1. PbZnSiO4 (space group Pna21): r²SCAN shifted to the HSE06 gap refractive index at 589 nm (along a) 1.92, refractive index at 589 nm (along b) 1.94, refractive index at 589 nm (along c) 1.93; vs experimental value: refractive index = 1.95 (larsenite, at 589 nm), refractive index = 1.95 (larsenite, at 589 nm, single mean value for anisotropic crystal)
2. ZnAsF5 (space group C2/c): DFT-r2SCAN elastic constant (C44) 17.4 GPa, elastic constant (C55) 35.1 GPa, elastic constant (C66) 7.1 GPa, elastic constant (C15) 29.0 GPa, elastic constant (C25) 2.3 GPa, elastic constant (C35) 5.3 GPa
3. Sr2Cu2CoO2S2 (space group I4/mmm): DFT-r2SCAN shear modulus 44.6 GPa, Young's modulus 115 GPa, Poisson ratio 0.29, density 5.38 g/cm³, hydrostatic bulk modulus 86.2 GPa, universal anisotropy index 0.31
4. Y2MgRh5Si2 (space group P4/mbm): DFT-r2SCAN reflectance (450 nm) 41 %, reflectance (550 nm) 55 %, reflectance (633 nm) 59 %, reflectance (650 nm) 59 %